DFT results

HISS gives a P dopant on an O site in alpha-quartz SiO2 in No. 154 (total magnetization (μB): 0 for q = +5, 1 for q = +4) (remark: it has rearranged away from the named sites; an unsure charge correction; one vibration describes it poorly; such values missed their lab check) a dimensionless Huang–Rhys coupling constant S for the defect relaxing in charge state +5 from its charge +4 geometry of 40, a 1D effective phonon energy ħΩ, charge +5, +5/+4 CCD of 41 meV, a dimensionless Huang–Rhys coupling constant S for the defect relaxing in charge state +4 from its charge +5 geometry of 130, a 1D effective phonon energy ħΩ, charge +4, +5/+4 CCD of 23 meV and an emission linewidth at 0 K for electron capture by the +5 charge state of 0.68 eV.

HSE gives interstitial O in monoclinic HfO2 in P21/c (net spin 1 μB at charge +1 and 0 μB at charge 0) (remark: one vibration describes it poorly; from an extrapolated curve; such values missed their lab check) a dimensionless Huang–Rhys coupling constant S for the defect relaxing in charge state +1 from its charge 0 geometry of 45.